Relaxed structures from a DFT study of interstitial F at the Si core of the basal 90° Shockley partial in SiC (P63mc)

They can include metastable forms and reference structures, such as a clean host or a free molecule. Learned potentials proposed many of the starting structures, and made any amorphous part.

The defect in the dipole's cell (C448FSi448, charge -3), relaxed in r2SCAN:
897
Lattice="19.5527 -20.1928 -1.5565 17.7566 20.1928 1.5522 0 0 12.3107" pbc="T T T"
C 8.89 -5.503 -0.063
Si 30.356 -2.104 -0.064
C 17.583 -17.966 -0.011
Si 19.373 -17.343 -0.006
C 19.461 -15.448 -0.009
Si 15.945 -14.799 -0.009
Si 21.249 -14.825 -0.011
C 15.977 -12.905 -0.01
C 21.294 -12.919 -0.012
Si 14.212 -12.279 -0.01
Si 19.521 -12.289 -0.011
Si 24.86 -12.308 -0.02
C 14.207 -10.403 -0.011
C 19.524 -10.394 -0.011
C 24.868 -10.396 -0.015
Si 12.432 -9.792 -0.013
Si 17.747 -9.767 -0.01
Si 23.086 -9.754 -0.013
Si 28.433 -9.759 -0.017
C 12.412 -7.917 -0.018
C 17.72 -7.873 -0.01
C 23.075 -7.844 -0.01
C 28.443 -7.834 -0.011
Si 8.884 -7.352 -0.035
Si 14.172 -7.283 -0.012
Si 19.491 -7.24 -0.009
Si 24.858 -7.194 -0.011
Si 30.238 -7.21 -0.018
C 14.13 -5.406 -0.009
C 19.436 -5.35 -0.008
C 24.829 -5.288 -0.006
C 30.271 -5.308 -0.023
Si 10.645 -4.885 -0.019
Si 5.409 -4.81 -0.022
Si 15.876 -4.747 -0.006
Si 21.203 -4.703 -0.009
Si 32.083 -4.687 -0.016
Si 26.62 -4.607 0.025
C 10.653 -3.055 -0.009
C 5.491 -2.926 -0.019
C 15.775 -2.857 0.001
C 21.084 -2.809 -0.011
C 32.175 -2.789 -0.016
Si 13.99 -2.252 0.003
Si 3.789 -2.234 0.01
Si 19.266 -2.196 -0.005
Si 24.646 -2.112 0.009
C 13.779 -0.365 0.027
C 19.045 -0.311 -0.001
C 36.016 -0.307 -0.004
C 26.538 -2.688 0.097
C 4.052 -0.346 0.071
Si 5.928 0.249 0.124
Si 11.985 0.232 0.071
Si 27.147 0.518 0.362
Si 9.4 0.21 1.201
C 8.072 -3.026 1.362
Si 25.065 0.538 1.399
C 8.96 2.097 1.413
C 20.233 -17.981 1.534
C 22.124 -15.465 1.53
C 16.811 -15.432 1.529
Si 18.59 -14.813 1.528
Si 23.924 -14.849 1.522
C 13.33 -12.882 1.53
C 18.632 -12.912 1.528
C 23.963 -12.936 1.521
Si 16.865 -12.284 1.528
Si 22.187 -12.295 1.526
C 11.551 -10.411 1.527
C 16.863 -10.398 1.528
C 22.194 -10.392 1.527
C 27.541 -10.408 1.521
Si 9.775 -9.808 1.524
Si 15.088 -9.778 1.528
Si 20.412 -9.761 1.528
Si 25.761 -9.751 1.524
C 9.765 -7.943 1.512
C 15.063 -7.894 1.526
C 20.391 -7.86 1.529
C 25.761 -7.83 1.528
Si 11.531 -7.325 1.526
Si 16.825 -7.257 1.529
Si 22.168 -7.223 1.529
Si 27.55 -7.181 1.531
C 6.258 -5.456 1.515
C 11.51 -5.464 1.529
C 16.772 -5.372 1.532
C 22.119 -5.328 1.531
C 27.557 -5.265 1.544
Si 8.03 -4.874 1.457
Si 13.244 -4.786 1.529
Si 18.528 -4.725 1.532
Si 23.896 -4.67 1.531
Si 29.389 -4.653 1.525
C 2.89 -2.873 1.541
C 13.169 -2.897 1.541
C 18.412 -2.833 1.534
C 23.772 -2.776 1.537
C 29.463 -2.767 1.536
Si 6.372 -2.354 1.526
Si 11.397 -2.308 1.526
Si 16.611 -2.215 1.541
Si 21.939 -2.172 1.534
Si 33.12 -2.175 1.521
C 21.677 -0.29 1.534
C 33.378 -0.283 1.512
Si 19.883 0.329 1.542
Si 35.168 0.335 1.529
Si 29.922 0.393 1.534
C 14.371 2.179 1.549
C 19.713 2.223 1.543
Si 5.177 2.799 1.542
Si 10.741 2.759 1.516
Si 16.143 2.821 1.545
Si 21.458 2.866 1.542
Si 31.86 2.89 1.546
C 5.251 4.7 1.536
C 10.686 4.662 1.529
C 16.063 4.713 1.542
C 21.39 4.753 1.547
C 31.925 4.78 1.546
Si 7.056 5.309 1.51
Si 12.465 5.316 1.537
Si 17.833 5.355 1.543
C 7.085 7.231 1.525
C 12.447 7.226 1.539
C 17.798 7.251 1.543
C 23.116 7.287 1.549
C 28.427 7.322 1.545
Si 10.656 7.854 1.536
Si 16.012 7.869 1.542
Si 21.34 7.888 1.545
C 10.658 9.77 1.54
C 16.007 9.763 1.542
C 21.328 9.766 1.542
C 26.645 9.777 1.54
Si 14.228 10.401 1.542
Si 19.557 10.397 1.542
Si 24.869 10.383 1.541
C 14.253 12.305 1.544
C 19.573 12.286 1.543
C 24.867 12.251 1.535
Si 16.039 12.929 1.544
Si 21.347 12.9 1.541
C 16.099 14.82 1.547
C 21.391 14.78 1.542
Si 17.891 15.449 1.548
Si 27.662 -2.072 1.615
C 11.151 -0.421 1.591
C 1.345 -0.319 1.551
C 16.384 -0.331 1.558
Si 3.149 0.307 1.569
Si 14.564 0.285 1.583
C 3.353 2.195 1.552
C 30.083 2.293 1.565
C 24.9 2.394 1.553
Si 26.661 2.982 1.609
C 26.662 4.846 1.578
Si 23.142 5.407 1.554
Si 28.426 5.453 1.551
Si 26.653 7.914 1.55
C 18.008 17.342 1.555
Si 16.259 17.993 1.552
C 6.742 -0.521 1.76
C 28.119 -0.202 1.817
C 8.275 -0.525 2.473
Si 8.809 -2.353 2.905
Si 8.884 -7.339 3.045
C 8.879 -5.479 3.02
Si 10.619 -4.829 3.049
Si 24.684 -2.116 3.045
C 24.399 -0.232 3.003
C 30.818 -0.248 3.028
Si 7.935 2.725 2.97
C 7.955 4.645 3.026
C 17.576 -17.967 3.068
Si 19.367 -17.343 3.069
C 19.457 -15.448 3.068
Si 15.955 -14.787 3.069
Si 21.246 -14.824 3.068
C 15.983 -12.898 3.069
C 21.292 -12.919 3.065
Si 14.214 -12.281 3.07
Si 19.52 -12.29 3.067
Si 24.861 -12.309 3.058
C 14.209 -10.405 3.068
C 19.523 -10.395 3.067
C 24.869 -10.396 3.063
Si 12.435 -9.797 3.065
Si 17.745 -9.768 3.068
Si 23.087 -9.754 3.065
Si 28.432 -9.757 3.062
C 12.418 -7.927 3.06
C 17.719 -7.874 3.068
C 23.076 -7.843 3.067
C 28.442 -7.83 3.071
Si 14.174 -7.284 3.064
Si 19.49 -7.241 3.068
Si 24.859 -7.195 3.067
Si 30.235 -7.206 3.071
C 14.133 -5.407 3.064
C 19.435 -5.352 3.071
C 24.832 -5.286 3.068
C 30.266 -5.295 3.079
Si 5.409 -4.816 3.064
Si 15.875 -4.746 3.071
Si 21.201 -4.705 3.07
Si 32.088 -4.697 3.069
Si 26.624 -4.613 3.074
C 5.497 -2.941 3.072
C 10.576 -2.936 3.056
C 15.771 -2.854 3.078
C 21.078 -2.814 3.072
C 32.188 -2.804 3.076
C 26.568 -2.686 3.089
Si 3.785 -2.245 3.08
Si 13.981 -2.246 3.085
Si 19.263 -2.198 3.075
Si 30.413 -2.115 3.062
C 3.971 -0.351 3.111
C 13.694 -0.366 3.139
C 19.035 -0.314 3.073
C 36.007 -0.305 3.079
Si 5.759 0.246 3.146
Si 0.506 0.323 3.096
Si 17.238 0.311 3.086
Si 22.547 0.36 3.05
Si 32.564 0.358 3.055
C 6.064 2.134 3.068
C 11.652 2.12 3.085
C 17.059 2.206 3.082
C 22.344 2.25 3.082
C 32.712 2.254 3.08
Si 2.485 2.829 3.093
Si 13.442 2.783 3.089
Si 18.814 2.844 3.079
Si 24.064 2.932 3.103
Si 34.489 2.868 3.079
Si 29.277 2.999 3.1
C 13.373 4.682 3.079
C 18.735 4.732 3.081
C 24.025 4.806 3.103
C 29.301 4.854 3.088
Si 9.756 5.279 3.064
Si 15.152 5.335 3.081
Si 20.495 5.374 3.083
Si 25.781 5.444 3.11
Si 31.075 5.433 3.085
C 9.763 7.208 3.074
C 15.123 7.238 3.081
C 20.461 7.264 3.083
C 25.769 7.313 3.093
Si 7.982 7.865 3.068
Si 13.333 7.859 3.08
Si 18.681 7.878 3.081
Si 23.994 7.904 3.087
Si 29.314 7.916 3.084
C 13.333 9.764 3.081
C 18.672 9.765 3.081
C 23.984 9.772 3.08
Si 11.553 10.417 3.08
Si 16.897 10.399 3.081
Si 22.211 10.391 3.081
C 11.571 12.335 3.084
C 16.92 12.295 3.082
C 22.218 12.271 3.079
Si 18.699 12.919 3.082
Si 23.991 12.87 3.073
Si 13.366 12.95 3.081
C 13.416 14.846 3.082
C 18.755 14.805 3.085
Si 20.539 15.429 3.083
Si 15.223 15.467 3.085
C 15.335 17.361 3.089
Si 18.912 17.981 3.094
Si 11.816 0.221 3.186
C 27.523 2.392 3.167
Si 27.869 0.581 3.487
Si 8.332 0.219 4.296
C 8.057 -3.006 4.495
Si 29.972 0.538 4.489
C 8.789 2.084 4.502
C 20.231 -17.979 4.608
Si 22.038 -17.357 4.611
C 22.123 -15.462 4.604
C 16.809 -15.436 4.608
Si 23.921 -14.851 4.597
Si 18.591 -14.812 4.608
C 13.326 -12.891 4.609
C 18.631 -12.913 4.607
C 23.963 -12.936 4.597
Si 16.865 -12.284 4.608
Si 22.187 -12.295 4.602
C 11.552 -10.411 4.605
C 16.863 -10.398 4.607
C 22.194 -10.392 4.604
C 27.54 -10.407 4.598
Si 9.775 -9.809 4.6
Si 15.088 -9.776 4.606
Si 20.413 -9.761 4.606
Si 25.762 -9.75 4.602
C 9.766 -7.945 4.584
C 15.062 -7.892 4.605
C 20.393 -7.859 4.607
C 25.761 -7.827 4.607
Si 11.53 -7.322 4.59
Si 16.825 -7.257 4.607
Si 22.171 -7.22 4.607
Si 27.545 -7.175 4.611
C 6.258 -5.462 4.597
C 11.508 -5.458 4.582
C 16.772 -5.372 4.609
C 22.125 -5.323 4.608
C 27.536 -5.243 4.624
Si 8.021 -4.865 4.556
Si 13.249 -4.797 4.604
Si 18.528 -4.725 4.61
Si 23.906 -4.665 4.607
Si 29.342 -4.604 4.603
C 2.894 -2.867 4.62
C 13.183 -2.918 4.613
C 18.411 -2.834 4.613
C 23.807 -2.762 4.602
C 29.341 -2.632 4.602
Si 11.416 -2.361 4.625
Si 6.375 -2.294 4.608
Si 16.611 -2.216 4.617
Si 21.95 -2.171 4.604
Si 33.13 -2.176 4.605
C 1.361 -0.319 4.643
C 16.397 -0.331 4.623
C 21.682 -0.291 4.58
C 33.364 -0.285 4.611
Si 14.588 0.288 4.639
Si 19.883 0.328 4.602
Si 35.161 0.336 4.62
Si 25.11 0.39 4.603
C 3.366 2.19 4.635
C 14.386 2.181 4.622
C 19.709 2.222 4.617
C 24.949 2.292 4.635
C 30.143 2.393 4.629
Si 10.672 2.687 4.596
Si 5.196 2.785 4.631
Si 16.15 2.824 4.62
Si 21.453 2.866 4.617
Si 31.895 2.933 4.623
C 10.653 4.621 4.609
C 5.258 4.69 4.615
C 16.067 4.715 4.619
C 21.387 4.754 4.622
C 31.944 4.809 4.622
Si 7.064 5.296 4.586
Si 12.447 5.296 4.616
Si 17.835 5.357 4.619
Si 23.137 5.418 4.629
Si 28.427 5.446 4.636
C 7.087 7.225 4.604
C 12.438 7.215 4.616
C 17.799 7.252 4.62
C 23.113 7.294 4.626
C 28.427 7.317 4.626
Si 10.654 7.854 4.613
Si 16.013 7.87 4.619
Si 21.338 7.891 4.622
Si 26.653 7.913 4.629
C 10.658 9.771 4.617
C 16.007 9.764 4.619
C 21.327 9.768 4.62
C 26.645 9.775 4.617
Si 14.228 10.403 4.618
Si 19.556 10.397 4.62
Si 24.87 10.386 4.618
C 14.253 12.308 4.619
C 19.572 12.285 4.62
C 24.868 12.256 4.612
Si 16.04 12.93 4.621
Si 21.346 12.899 4.619
C 16.099 14.821 4.623
C 21.39 14.778 4.62
Si 17.892 15.451 4.625
C 18.008 17.346 4.632
Si 16.256 17.995 4.628
Si 27.377 -2.06 4.679
C 6.589 -0.402 4.688
Si 3.177 0.302 4.666
Si 26.663 2.98 4.686
C 26.658 4.842 4.656
C 11.022 -0.534 4.835
C 26.88 -0.227 4.824
C 9.48 -0.552 5.512
Si 8.974 -2.382 5.97
C 17.58 -17.968 6.143
Si 19.372 -17.344 6.149
C 19.46 -15.449 6.146
Si 15.944 -14.8 6.147
Si 21.249 -14.826 6.144
C 15.976 -12.906 6.145
C 21.293 -12.92 6.143
Si 14.212 -12.279 6.146
Si 19.521 -12.29 6.144
Si 24.86 -12.308 6.135
C 14.207 -10.403 6.144
C 19.524 -10.395 6.145
C 24.868 -10.395 6.14
Si 12.432 -9.792 6.143
Si 17.746 -9.767 6.145
Si 23.087 -9.753 6.143
Si 28.433 -9.759 6.138
C 12.412 -7.917 6.137
C 17.72 -7.873 6.145
C 23.076 -7.842 6.146
C 28.443 -7.832 6.144
Si 8.884 -7.352 6.121
Si 14.172 -7.283 6.144
Si 19.491 -7.24 6.147
Si 24.859 -7.193 6.146
Si 30.237 -7.209 6.133
C 8.89 -5.503 6.092
C 14.13 -5.406 6.147
C 19.436 -5.35 6.148
C 30.266 -5.295 6.126
Si 10.645 -4.885 6.136
Si 5.409 -4.81 6.134
Si 15.876 -4.747 6.149
Si 21.203 -4.704 6.146
Si 32.084 -4.692 6.138
C 10.653 -3.055 6.146
C 5.491 -2.926 6.136
C 21.084 -2.81 6.144
C 32.17 -2.789 6.135
Si 19.265 -2.197 6.149
Si 30.377 -2.111 6.123
C 19.042 -0.312 6.15
C 24.221 -0.255 6.104
C 30.648 -0.219 6.091
Si 22.478 0.352 6.129
Si 32.5 0.366 6.131
C 11.678 2.123 6.141
Si 7.943 2.723 6.092
C 7.957 4.647 6.125
Si 9.757 5.285 6.143
C 9.763 7.211 6.15
Si 7.982 7.865 6.145
C 24.831 -5.282 6.152
Si 26.623 -4.613 6.189
C 15.774 -2.857 6.156
Si 13.989 -2.252 6.158
Si 3.79 -2.234 6.165
Si 24.644 -2.111 6.171
C 13.779 -0.365 6.182
C 4.053 -0.346 6.227
C 36.014 -0.307 6.151
Si 11.985 0.232 6.226
Si 0.498 0.325 6.168
Si 17.232 0.31 6.164
C 6.096 2.142 6.183
C 17.056 2.204 6.161
C 22.334 2.251 6.153
C 32.7 2.253 6.16
C 27.507 2.356 6.236
Si 13.454 2.796 6.152
Si 18.813 2.841 6.158
Si 24.057 2.937 6.157
Si 29.267 2.942 6.183
Si 34.482 2.862 6.16
C 13.379 4.689 6.155
C 18.734 4.73 6.159
C 24.022 4.808 6.161
C 29.292 4.819 6.174
Si 15.155 5.337 6.156
Si 20.495 5.374 6.16
Si 25.779 5.446 6.186
Si 31.066 5.419 6.163
C 15.125 7.239 6.157
C 20.461 7.264 6.161
C 25.768 7.314 6.17
Si 13.334 7.858 6.154
Si 18.681 7.878 6.16
Si 23.993 7.905 6.164
Si 29.314 7.917 6.162
C 13.334 9.762 6.155
C 18.672 9.765 6.159
C 23.984 9.772 6.158
Si 11.554 10.413 6.155
Si 16.897 10.398 6.159
Si 22.211 10.391 6.158
C 11.576 12.327 6.158
C 16.92 12.295 6.159
C 22.218 12.27 6.157
Si 13.369 12.947 6.16
Si 18.7 12.919 6.16
Si 23.992 12.867 6.153
C 13.422 14.843 6.162
C 18.756 14.806 6.162
Si 20.54 15.431 6.162
Si 15.226 15.464 6.162
C 15.34 17.36 6.167
Si 18.915 17.982 6.174
C 26.566 -2.683 6.254
Si 5.929 0.249 6.279
Si 27.158 0.535 6.547
Si 9.4 0.21 7.356
C 8.072 -3.026 7.518
Si 8.03 -4.874 7.612
Si 25.058 0.539 7.568
C 8.96 2.097 7.568
C 20.233 -17.981 7.689
C 22.124 -15.465 7.685
C 16.81 -15.434 7.684
Si 18.59 -14.814 7.683
Si 23.924 -14.849 7.677
C 13.329 -12.883 7.685
C 18.632 -12.913 7.683
C 23.963 -12.936 7.676
Si 16.864 -12.285 7.683
Si 22.187 -12.294 7.681
C 11.551 -10.411 7.683
C 16.863 -10.399 7.683
C 22.194 -10.391 7.682
C 27.541 -10.408 7.676
Si 9.775 -9.808 7.68
Si 15.088 -9.779 7.683
Si 20.412 -9.761 7.683
Si 25.762 -9.751 7.68
C 9.765 -7.943 7.667
C 15.063 -7.894 7.681
C 20.391 -7.86 7.685
C 25.762 -7.829 7.684
Si 11.531 -7.325 7.681
Si 16.825 -7.257 7.684
Si 22.169 -7.222 7.685
Si 27.551 -7.184 7.69
C 6.257 -5.456 7.67
C 11.51 -5.464 7.684
C 16.772 -5.372 7.687
C 22.12 -5.327 7.687
C 27.56 -5.268 7.702
Si 13.244 -4.786 7.685
Si 18.528 -4.725 7.687
Si 23.897 -4.669 7.691
Si 29.391 -4.665 7.682
C 2.89 -2.873 7.696
C 13.169 -2.897 7.697
C 18.412 -2.833 7.689
C 23.775 -2.776 7.694
C 29.462 -2.767 7.674
Si 6.372 -2.354 7.682
Si 11.397 -2.308 7.681
Si 16.61 -2.215 7.696
Si 21.938 -2.172 7.688
Si 33.129 -2.18 7.678
C 11.151 -0.421 7.747
C 1.345 -0.319 7.706
C 16.384 -0.33 7.713
C 21.668 -0.29 7.679
C 33.365 -0.287 7.661
Si 3.15 0.307 7.724
Si 14.563 0.285 7.738
Si 19.878 0.328 7.691
Si 35.163 0.334 7.681
Si 29.926 0.385 7.693
C 3.353 2.194 7.707
C 14.371 2.179 7.704
C 19.711 2.223 7.695
C 30.082 2.285 7.72
C 24.899 2.396 7.71
Si 5.177 2.799 7.697
Si 10.742 2.759 7.671
Si 16.142 2.821 7.7
Si 21.456 2.867 7.694
Si 31.858 2.887 7.703
C 5.251 4.7 7.691
C 10.686 4.662 7.684
C 16.063 4.713 7.697
C 21.389 4.754 7.7
C 31.924 4.777 7.702
C 26.66 4.852 7.732
Si 7.056 5.309 7.665
Si 12.465 5.316 7.692
Si 17.833 5.355 7.698
Si 23.141 5.409 7.706
Si 28.426 5.455 7.708
C 7.085 7.232 7.68
C 12.447 7.226 7.694
C 17.798 7.25 7.698
C 23.116 7.288 7.703
C 28.427 7.323 7.7
Si 10.655 7.853 7.691
Si 16.012 7.869 7.697
Si 21.34 7.889 7.7
Si 26.652 7.915 7.706
C 10.658 9.769 7.693
C 16.008 9.762 7.697
C 21.328 9.767 7.697
C 26.645 9.778 7.695
Si 14.229 10.4 7.696
Si 19.557 10.397 7.698
Si 24.869 10.384 7.696
C 14.255 12.303 7.696
C 19.573 12.286 7.698
C 24.867 12.251 7.69
Si 16.041 12.928 7.698
Si 21.347 12.9 7.697
C 16.101 14.819 7.7
C 21.391 14.78 7.697
Si 17.893 15.449 7.702
C 18.01 17.342 7.708
Si 16.261 17.993 7.705
Si 27.666 -2.093 7.781
Si 26.657 2.994 7.764
C 6.742 -0.521 7.915
C 28.155 -0.236 7.9
C 8.274 -0.525 8.628
Si 8.809 -2.353 9.061
C 24.351 -0.229 9.143
Si 7.935 2.725 9.126
C 17.578 -17.967 9.223
Si 19.368 -17.343 9.224
C 19.458 -15.448 9.224
Si 15.955 -14.787 9.224
Si 21.247 -14.824 9.223
C 15.983 -12.898 9.224
C 21.292 -12.919 9.22
Si 14.214 -12.281 9.225
Si 19.52 -12.289 9.222
Si 24.861 -12.31 9.213
C 14.209 -10.405 9.223
C 19.523 -10.395 9.222
C 24.869 -10.396 9.218
Si 12.435 -9.797 9.221
Si 17.746 -9.768 9.223
Si 23.088 -9.753 9.221
Si 28.432 -9.76 9.217
C 12.418 -7.927 9.215
C 17.72 -7.874 9.223
C 23.077 -7.842 9.223
C 28.444 -7.837 9.226
Si 8.883 -7.339 9.201
Si 14.174 -7.284 9.219
Si 19.49 -7.241 9.223
Si 24.861 -7.192 9.224
Si 30.242 -7.224 9.216
C 8.879 -5.479 9.175
C 14.133 -5.407 9.22
C 19.435 -5.351 9.226
C 24.836 -5.283 9.225
C 30.281 -5.334 9.213
Si 5.409 -4.816 9.22
Si 10.619 -4.829 9.205
Si 15.875 -4.746 9.226
Si 21.201 -4.705 9.225
Si 32.096 -4.709 9.22
Si 26.632 -4.603 9.238
C 5.496 -2.941 9.228
C 10.576 -2.936 9.211
C 15.772 -2.854 9.233
C 21.078 -2.813 9.226
C 32.212 -2.816 9.218
Si 3.784 -2.245 9.235
Si 13.981 -2.246 9.24
Si 19.263 -2.197 9.229
Si 30.435 -2.153 9.214
Si 24.689 -2.109 9.206
C 19.034 -0.313 9.227
C 30.816 -0.266 9.181
C 36.006 -0.306 9.23
Si 0.505 0.323 9.249
Si 17.237 0.312 9.24
Si 22.525 0.36 9.196
Si 32.561 0.351 9.214
C 6.064 2.134 9.223
C 11.652 2.12 9.241
C 17.058 2.206 9.237
C 32.711 2.25 9.236
C 22.336 2.252 9.234
Si 2.484 2.829 9.248
Si 13.442 2.782 9.244
Si 18.814 2.844 9.233
Si 34.488 2.866 9.235
C 7.955 4.645 9.181
C 13.373 4.681 9.235
C 18.735 4.732 9.236
C 29.301 4.852 9.241
Si 9.756 5.279 9.219
Si 15.152 5.334 9.237
Si 20.495 5.375 9.238
Si 31.074 5.432 9.241
C 9.763 7.208 9.229
C 15.124 7.237 9.236
C 20.461 7.264 9.238
C 25.769 7.314 9.249
Si 7.982 7.864 9.223
Si 13.334 7.858 9.235
Si 18.682 7.878 9.237
Si 23.993 7.905 9.242
Si 29.314 7.915 9.24
C 13.334 9.762 9.235
C 18.672 9.765 9.236
C 23.983 9.772 9.236
Si 11.554 10.412 9.23
Si 16.897 10.398 9.236
Si 22.211 10.391 9.236
C 11.575 12.326 9.228
C 16.92 12.295 9.237
C 22.218 12.271 9.235
Si 13.368 12.945 9.233
Si 18.699 12.919 9.238
Si 23.991 12.87 9.229
C 13.42 14.842 9.231
C 18.756 14.805 9.24
Si 20.539 15.429 9.239
Si 15.226 15.464 9.238
C 15.34 17.36 9.238
Si 18.912 17.981 9.249
C 26.579 -2.674 9.252
C 3.971 -0.351 9.266
C 13.695 -0.366 9.295
Si 5.759 0.246 9.301
Si 11.816 0.221 9.341
C 27.523 2.388 9.305
Si 24.053 2.941 9.255
Si 29.275 2.995 9.253
C 24.021 4.813 9.255
Si 25.779 5.445 9.266
Si 27.846 0.567 9.613
Si 8.332 0.219 10.451
Si 29.976 0.532 10.647
C 9.766 -7.945 10.74
Si 11.53 -7.323 10.745
C 11.508 -5.458 10.738
Si 8.021 -4.865 10.711
Si 29.373 -4.645 10.735
C 8.057 -3.005 10.651
C 29.432 -2.77 10.679
C 21.673 -0.288 10.735
Si 25.05 0.418 10.731
C 8.789 2.084 10.658
Si 7.064 5.296 10.741
C 20.231 -17.979 10.763
Si 22.038 -17.357 10.767
C 22.123 -15.461 10.759
C 16.812 -15.433 10.763
Si 23.921 -14.851 10.752
Si 18.592 -14.811 10.764
C 13.326 -12.891 10.764
C 18.632 -12.912 10.762
C 23.963 -12.936 10.752
Si 16.865 -12.284 10.763
Si 22.187 -12.295 10.758
C 11.552 -10.411 10.76
C 16.863 -10.397 10.763
C 22.194 -10.392 10.759
C 27.54 -10.409 10.754
Si 9.776 -9.809 10.755
Si 15.088 -9.776 10.761
Si 20.413 -9.761 10.761
Si 25.762 -9.75 10.757
C 15.062 -7.892 10.76
C 20.393 -7.859 10.762
C 25.761 -7.83 10.762
Si 16.825 -7.257 10.762
Si 22.171 -7.219 10.762
Si 27.546 -7.175 10.765
C 6.258 -5.462 10.752
C 16.772 -5.371 10.764
C 22.125 -5.322 10.763
C 27.545 -5.252 10.778
Si 13.249 -4.797 10.759
Si 18.528 -4.725 10.765
Si 23.906 -4.663 10.761
C 2.893 -2.867 10.776
C 13.183 -2.918 10.768
C 18.411 -2.833 10.768
C 23.804 -2.761 10.754
Si 11.417 -2.361 10.781
Si 6.375 -2.294 10.763
Si 16.612 -2.216 10.772
Si 21.95 -2.168 10.758
Si 33.131 -2.18 10.766
C 6.589 -0.402 10.843
C 1.36 -0.319 10.797
C 16.398 -0.331 10.779
C 33.374 -0.287 10.763
Si 3.176 0.302 10.821
Si 14.589 0.288 10.795
Si 19.879 0.328 10.757
Si 35.164 0.335 10.773
C 3.366 2.19 10.79
C 14.386 2.181 10.778
C 19.706 2.223 10.772
C 24.928 2.313 10.785
C 30.141 2.391 10.779
Si 10.672 2.687 10.751
Si 5.196 2.785 10.786
Si 16.15 2.824 10.776
Si 21.45 2.866 10.773
Si 31.894 2.931 10.779
Si 26.658 2.966 10.835
C 10.653 4.621 10.765
C 5.258 4.69 10.77
C 16.068 4.715 10.774
C 21.386 4.755 10.777
C 26.658 4.834 10.808
C 31.943 4.807 10.777
Si 12.448 5.295 10.771
Si 17.835 5.356 10.775
Si 23.135 5.42 10.784
Si 28.425 5.443 10.79
C 7.088 7.224 10.759
C 12.439 7.214 10.772
C 17.799 7.252 10.776
C 23.112 7.295 10.781
C 28.427 7.315 10.781
Si 10.654 7.854 10.768
Si 16.013 7.869 10.774
Si 21.338 7.891 10.778
Si 26.653 7.913 10.784
C 10.659 9.769 10.771
C 16.008 9.763 10.775
C 21.327 9.768 10.775
C 26.645 9.775 10.773
Si 14.229 10.402 10.773
Si 19.556 10.397 10.776
Si 24.87 10.385 10.773
C 14.253 12.307 10.774
C 19.571 12.286 10.776
C 24.868 12.255 10.767
Si 16.04 12.93 10.776
Si 21.346 12.899 10.775
C 16.099 14.821 10.777
C 21.389 14.778 10.776
Si 17.892 15.451 10.78
C 18.008 17.346 10.786
Si 16.256 17.994 10.783
Si 27.43 -2.009 10.875
C 26.758 -0.174 10.894
C 11.022 -0.534 10.99
C 9.48 -0.552 11.667
F 28.539 -1.119 12.003
Si 8.974 -2.382 12.125
Si 7.943 2.723 12.247
C 24.205 -0.253 12.257
C 30.714 -0.196 12.25
Si 0.499 0.325 12.323
Si 17.233 0.31 12.322
Si 22.471 0.352 12.288
Si 32.522 0.375 12.291
C 6.096 2.142 12.339
C 11.678 2.123 12.297
C 17.056 2.204 12.318
C 22.33 2.251 12.309
C 32.709 2.262 12.315
Si 13.454 2.796 12.308
Si 18.814 2.841 12.315
Si 24.051 2.942 12.313
Si 29.265 2.94 12.336
Si 34.487 2.867 12.316
C 7.957 4.647 12.28
C 13.379 4.689 12.31
C 18.735 4.73 12.315
C 24.02 4.812 12.318
C 29.292 4.819 12.327
Si 9.757 5.285 12.298
Si 15.155 5.337 12.311
Si 20.496 5.373 12.317
Si 25.781 5.441 12.341
Si 31.065 5.419 12.318
C 9.764 7.211 12.306
C 15.125 7.239 12.312
C 20.462 7.263 12.317
C 25.769 7.311 12.325
Si 7.982 7.864 12.301
Si 13.335 7.858 12.31
Si 18.682 7.878 12.315
Si 23.994 7.903 12.32
Si 29.314 7.916 12.317
C 13.335 9.761 12.311
C 18.672 9.765 12.315
C 23.984 9.771 12.313
Si 11.555 10.411 12.312
Si 16.897 10.399 12.314
Si 22.211 10.391 12.314
C 11.577 12.322 12.314
C 16.919 12.295 12.315
C 22.218 12.27 12.312
Si 13.368 12.946 12.316
Si 18.699 12.919 12.315
Si 23.991 12.867 12.308
C 13.423 14.84 12.318
C 18.755 14.807 12.318
Si 20.539 15.431 12.318
Si 15.226 15.464 12.318
C 15.343 17.359 12.322
Si 18.914 17.982 12.33
C 27.507 2.349 12.388
